Computed values

According to transition-state theory on r²SCAN+rVV10, the reaction Hf-O + NH3 → Hf-NH2 + H-O of one molecule with one Hf-O bond in amorphous HfO2 network (single reaction site chosen for low ETS and low E_product, 1.92 Å bond, first shell of attacked Hf: 7 O, of leaving O: 2 Hf, θ(Hf–O–Hf) = 113°) (remark: not checked against measurements; a learned potential made the glass; other bonds change too; includes the molecule's move from another atom, where it may react more easily; the attacked bond doesn't fully break; no tunnelling or back reaction) has a log10 of the pre-exponential factor in s⁻¹ at 25 °C, including the zero-point contribution of 15.0, a log10 of the pre-exponential factor in s⁻¹ at 400 °C, including the zero-point contribution of 13.9 and a log10 of the pre-exponential factor in s⁻¹ at 900 °C, including the zero-point contribution of 13.6.
According to a collision-limit estimate on PBE0-D3(BJ), the gas-phase reaction ScCl2(OtBu) → ScCl2 + OtBu (remark: not checked against measurements) has a log10 of the upper-bound first-order rate constant (s⁻¹) in the high-pressure limit at 200 °C of -34.7, a log10 of the upper-bound first-order rate constant (s⁻¹) in the high-pressure limit at 300 °C of -25.4 and a log10 of the upper-bound first-order rate constant (s⁻¹) in the high-pressure limit at 400 °C of -18.9.
According to detailed balance with unit sticking on r²SCAN+rVV10//rev-vdW-DF2, SiH3N(C(CH3)(NCH(CH3)2))(CH(CH3)2) adsorbed on Co/Si-terminated CoSi(100) (remark: the same calculation in rev-vdW-DF2 missed its lab check on binding energies; some starts fell apart, so it may be short-lived; the slab's lower magnetic state isn't used) has a log10 k_des (s⁻¹) at 200 °C of -9.7, a log10 k_des (s⁻¹) at 300 °C of -4.5 and a log10 k_des (s⁻¹) at 400 °C of -0.9.
According to optB88-vdW//rev-vdW-DF2, Ir(CH2CHCHCH2)Cp adsorbed on Ir(211) (remark: the same calculation in rev-vdW-DF2 missed its lab check on binding energies) has a harmonic-oscillator adsorption free energy at 10 Pa, 200 °C of -2.87 eV, a harmonic-oscillator adsorption free energy at 10 Pa, 300 °C of -2.57 eV and a harmonic-oscillator adsorption free energy at 10 Pa, 400 °C of -2.26 eV.
At the r²SCAN level, a normal near-interfacial Si-Si bond in a nitrided-SiO2-on-Si structure ((001) orientation) (1.1 Å into the Si from interface 2, at a site bonded to 1 O + 3 Si, Fermi level at the VBM of Si) (remark: one site in one model; not checked against measurements) shows a formation energy of the 0 charge state from the as-built neutral site of 0.00 eV.
According to ωB97M-V/C-PCM//B3LYP-D4, attack of H2O2 on the oxidized niobium nitride surface model NbO(OH)2-NHNbO(OH)2 in water that cleaves Nb–N and leaves O–O intact (3 additional explicit water molecules, 1 M etchant, pathway in which the metal first binds the incoming group) (remark: this method missed its lab check; the change with temperature is unreliable; rough, as its top isn't a saddle; the metal has fewer neighbors than in many solids, so may react far more easily than its film; the metal may hold too few waters; ωB97M-V's barriers on metals are below measured ones; forms with a further bridge, which can be much lower, were left out) has a log10 of the pseudo-first-order Eyring rate constant per bond in s⁻¹ at 80 °C and 1 mol/L etchant of 6.9.
According to PBE0-D3(BJ)//ωB97X-D3(BJ), the gas-phase dissociative electron attachment e⁻ + NbEtF4 → NbEtF3 + F⁻ (remark: not checked against measurements) has a 0 K thermochemical limit for the reaction of 2.02 eV.
According to HSE06 on r²SCAN+rVV10 geometries, B1-phase Al0.83Sc0.17N with Gd occupying 4.17% of cation sites (σ = 0, single SQS configuration, Al38Sc8Gd2N48) (remark: not checked against measurements; 4f levels left out) has a valence band offset relative to the wurtzite phase (anion-aligned) of 1.28 eV and a conduction band edge position relative to the wurtzite conduction band edge, aligned at the anions of -0.76 eV.
At the ωB97X-D3(BJ) level, gaseous Ge(vinyl) (name: vinylgermanium) shows a Ge–C interatomic distance (central atom to ligand) of 1.952 Å.
According to PBEsol ΔSCF on r²SCAN+rVV10 geometries, a surface Si atom (bonded to 2 Si and 4 Ti, and to S of the adsorbate; 0.1 Å above the adsorbate-free surface's top heavy atom) beside reacted H2S (split into SH (on Si and Ti) and H (on Si and Ti)) on clean C54-TiSi2(001) (θ = 0.64 nm⁻²) (remark: its lab check passed, but had no case like this; the thin slab distorts; the surface is metastable, as it has a lower form; other products may be lower) has an EB(Si 2p3/2) (EF = 0, calibrated to one experimental line) of 99.80 eV and a Si 2p3/2 binding energy shift relative to the substrate peak of 0.64 eV.
At the transition-state theory on optB88-vdW//r²SCAN+rVV10 level, pentakis(dimethylamido)tantalum adsorbed on a full inhibitor layer of acetic acid (bound by AcOH → C2H3O2* + ½ H2; 6.7 per nm²), less one molecule per cell, on bare Cu(111) surface (A = 1.48 nm², P = 10 Pa) (remark: not checked against measurements; with estimated vibrations) shows a log10 θeq of the intact molecule at 250 °C, neglecting reactions of -6.6.
According to transition-state theory on ωB97M-V//r²SCAN+rVV10, the reaction Cl* + SiMe3(NMe2) → NMe2* + SiMe3Cl (SiMe3(NMe2) = (dimethylamino)trimethylsilane) on Cl- and NH-capped β-Si3N4(0001) (6.0 and 6.0 sites/nm², respectively) (A = 1.50 nm², P = 10 Pa) (remark: r2SCAN+rVV10 missed its lab check on sticking probabilities; the saddle covers only part of the step) has a log10(r_net / s⁻¹) per site at 150 °C, competing reactions neglected of -44.8, a log10(r_net / s⁻¹) per site at 250 °C, competing reactions neglected of -37.1, a log10(r_net / s⁻¹) per site at 350 °C, competing reactions neglected of -31.8 and a log10(r_net / s⁻¹) per site at 450 °C, competing reactions neglected of -28.0.
At the HSE06 ΔSCF on r²SCAN geometries level, the vacancy-F pair (VO–FO) in rutile germanium oxide (P42/mnm, No. 136) (charge +1, atom: O with 3 Ge at 1.78 to 1.88 Å, 3.9 Å from the defect) (remark: such values missed their lab check) shows an O 1s BE shift vs. pristine crystal of 0.80 eV.
At the a mean-field microkinetic model on optB88-vdW//rev-vdW-DF2 (worse than guessing on published processes) level, thermal atomic layer deposition of Rh on Rh(111) from RhCl3 and N2H4, with RhCl3 dosed first (doses: 10 Pa for 2 s then 100 Pa for 10 s, with 5 s purges) (remark: this model missed its lab check; self-limited growth) shows a net Rh loading per cycle at T = 200 °C of 0.91 atoms/nm².
At the optB88-vdW//rev-vdW-DF2 level, Si-terminated tetragonal MoSi2(112) with adsorbed cyclo[CH2CH2CH2CH2CH2] (remark: the same calculation in rev-vdW-DF2 missed its lab check) shows an adsorption energy E_ads (negative = bound) of -0.52 eV and a formation energy with CH4(g) and H2(g) as reference states of 2.96 eV.
At the GGA-PBEsol level, Co-doped tetragonal (P42/nmc) HfO2 with Co on 9.38% of cation sites and compensating vacancies on 4.69% of O sites (σ = 0, single SQS configuration, Hf29Co3O61) (remark: not checked against measurements; the tetragonal cell is distorted, and is tetragonal only on average) shows a smallest of the three pseudocubic lattice parameters of 5.056 Å, a pseudocubic lattice parameter bpc, with apc ≤ bpc ≤ cpc of 5.072 Å and a longest pseudocubic lattice parameter of 5.091 Å.
According to GGA-PBEsol, W ad-cluster of 3 atoms on Ti(0001) (lowest-lying isomer found, unreacted with the support) (remark: the same calculation in r2SCAN+rVV10 missed its lab check; rests on an intact structure that is metastable against reacting with the surface; the program warned about an electronic state; the slab's magnetism may be an artefact) has a formation energy per atom relative to the bulk metal of 1.57 eV and a per-atom atomization energy of the supported cluster, to free atoms and the bare surface of 7.58 eV.
At the optB88-vdW//rev-vdW-DF2 level, BiI3-type vanadium(III) bromide (remark: not checked against measurements; open d shells are described poorly without a U) shows a heat of formation at 298 K from solid vanadium and Br2 gas at 1 bar, with harmonic phonons of -1.200 eV/atom.
At the HSE06 at r²SCAN's lattice level, the vacancy-O pair (VSi–ON) in sinoite (disilicon dinitride oxide) (q = -3, point group C1) shows a mean O–Si distance (defect O to 2 Si neighbours) of 1.603 Å.
According to GGA-PBEsol, Cu_3/H:Si(100)-(2×1), each dimer atom singly H-capped (without surface reaction) (remark: the same calculation in r2SCAN+rVV10 missed its lab check; rests on an intact structure that is metastable against reacting with the surface; the flat form isn't level) has an energy of the heaped or upright form less the flat-lying form of 0.58 eV.
According to ωB97M-V//r²SCAN+rVV10, the reaction Al(C2H5)2* + F* + Zn(C2H5)2(g) → Al(C2H5)3* + ZnF(C2H5)(g) at a top Al atom (originally bonded to 3 F and 3 O) on fluorinated α-Al2O3(0001), with 10.2 F per nm² (in a rebuilt form of the surface, 1.37 nm² cell) (remark: not checked against measurements; a state may be metastable; the starting site has a lower form; the surface has many rebuilt forms, and lower ones may exist) has an energy change on ligand uptake of 1.14 eV.
According to HSE, nitrogen substituting for oxygen in amorphous indium gallium zinc oxide (In:Ga:Zn = 3:1:1) (on a host O site, original nearest neighbours Ga (1.85 Å), Ga (1.95 Å) and In (2.16 Å)) (remark: a learned potential made the glass; not checked against measurements, and a related check on crystals missed; one site in one model) has a reaction energy for filling the oxygen vacancy with ½N2 (charge state 0 → -1, Fermi level at the CBM, negative if favorable) of 0.99 eV and a reaction energy for filling the oxygen vacancy with ½N2 (charge state +2 → -1, Fermi level at the CBM, negative if favorable) of 3.39 eV.
At the r²SCAN-D4//ωB97X-D3(BJ) level, the gas-phase EI fragmentation H2S2 + e⁻ → [SH]⁺ + SH + 2e⁻ (parent molecule: disulfane) (remark: not checked against measurements) shows a 0 K thermochemical limit for the reaction of 13.00 eV.
At the TASK level, an O vacancy near the interface of monoclinic-phase HfO2(001) on an amorphous SiO2 layer (m-HfO2, 5.9 Å from interface 2, 3×Hf coordination) (remark: one site in one model; the same calculation in HSE06 missed its lab check) shows a spacing of the (q/q−1) and (q+1/q) charge transition levels, U_eff = ε(q/q−1) − ε(q+1/q), at q = +1 of 0.43 eV, a spacing of the (q/q−1) and (q+1/q) charge transition levels, U_eff = ε(q/q−1) − ε(q+1/q), at q = 0 of 1.21 eV and a spacing of the (q/q−1) and (q+1/q) charge transition levels, U_eff = ε(q/q−1) − ε(q+1/q), at q = -1 of 0.19 eV.
At the transition-state theory on HSE06-D3(BJ)//r²SCAN+rVV10 level, the etch step (*O)2Si(OH)2 + H2O(g) + H2O(g) → (*O)Si(OH)3 + *OH + H2O(g) (H2O breaking the Si-O back bond, with a second H2O as the proton's relay) on amorphous SiO2 with an OH coverage of 4.1 nm⁻² (one Si at the site coordinated before the step to O at 1.60, 1.63, 1.64 and 1.64 Å, 1.45 nm² simulation cell) (remark: r2SCAN+rVV10 missed its lab check on barriers; a higher saddle may lie on the way; one patch of a glass that a learned potential made; one site of one small amorphous model; the surface is metastable, as it has a lower form) shows a log10 of the rate constant (s⁻¹) from the adsorbed state at 25 °C of -10.9, a log10 of the rate constant (s⁻¹) from the adsorbed state at 250 °C of -2.1 and a log10 of the rate constant (s⁻¹) from the adsorbed state at 600 °C of 2.5.
According to rev-vdW-DF2 on r²SCAN+rVV10 geometries, one Hf atom on free-standing monolayer 1T-PtS2 with two S vacancies, one in each face and as close as they can be (remark: the same calculation in r2SCAN+rVV10 missed its lab check; the empty opening is metastable; a lower state that displaces an atom of the sheet isn't counted; a site away from the opening is lower) has a binding energy at the most stable site, relative to the free atom (positive = bound) of 8.00 eV and an energy relative to an adatom on the pristine sheet at its deepest site of -2.48 eV.
At the HSE level, the F-vacancy pair (F_i–V_Ge) in zinc blende SiGe (ordered-alloy cell, N↑ − N↓ equivalent to 2 μB with defect charge -1 and 1 μB with defect charge -2) (remark: the spin is unsure; such values missed their lab check) shows a luminescence band width at 0 K for capture of a hole by the defect with charge -2 of 0.12 eV.
According to r²SCAN+rVV10, the reaction Si-O + H2O → Si-OH + H-O of one molecule with one Si-O bond in BPSG with an atomic ratio B:P:Si = 3:2:14 (modeled as Si28B6P4O75) (single site chosen for a low-energy product: bond length 1.65 Å, Si under attack bound to 4 O, departing O bound to 1 P and 1 Si with a bond angle of 137°) (remark: the glass is a bond-switching model; rough, as the saddle's unstable mode wasn't resolved) has a zero-point energy (ZPE) contribution to the transition state energy, referenced to the isolated molecule and the empty glass of 0.04 eV.
At the ωB97M-V/SMD//B3LYP-D4 level, the aqueous cleavage of the Si-H bond of SiH(SiH3)2-H (a cluster model of silicon) by HF with H3O⁺ (adduct-free direct pathway, 1 M etchant as a preformed complex, 3 added explicit waters) (remark: this method missed its lab check) shows an electronic energy of the reactant complex relative to the isolated reactants of -20.5 kJ/mol, an electronic energy of the transition state relative to the separated reactants (Si-F forms, Si-H breaks and 3 H transfers) of 49.3 kJ/mol and an E_elec(PC) rel. to isolated reactants of -62.0 kJ/mol.
At the HSE06//r²SCAN+rVV10 level, the reaction O(surface) + 2 HF(g) → 2 F(surface) + H2O(g) on fluorinated bixbyite In2O3(111), with 3.4 bridging F per nm², after replacing 1.7 O per nm² by 2 F each (1.78 nm² cell) (remark: not checked against measurements) shows an average ΔE of reaction over the coverage range from zero to the present coverage of -1.22 eV and an average reaction energy from 1.1 per nm² to this coverage of -1.29 eV.
According to PBE0-D3(BJ), the gas-phase reaction ZrCp2F2 → ZrCp2F + F (remark: not checked against measurements) has a DH_298 (bond dissociation enthalpy) of 561.6 kJ/mol and an entropy change of the reaction at 298 K and 1 bar of 155 J/(mol K).
According to rev-vdW-DF2 on r²SCAN+rVV10 geometries, the reaction Si-O + NH3 → Si-NH2 + H-O of one molecule with one Si-O bond in amorphous SiOCN with 11% H (modelled as Si40O40N18C10H14) (at one 1.65 Å bond picked for a low transition state and for a low product, with the attacked Si bonded to 2 O and 2 N, and the leaving O to 2 Si at an angle of 134° to the bond) (remark: barely checked against measurements; the glass is a bond-switching model; probably about 0.2 eV too low, to judge by coupled cluster on molecules) has a saddle-point energy (isolated molecule + pristine glass taken as zero) of 0.17 eV and an energy barrier relative to the most stable pre-reaction complex at the bond of 0.80 eV.